Calculated properties

## MoSSe/hafnium diselenide van der Waals heterostructure
r²SCAN+rVV10 with HSE06 band edges results
remark: this method failed a lab check: barrier for holes
band offset VBM(HfSe₂) − VBM(MoSSe): -0.269 eV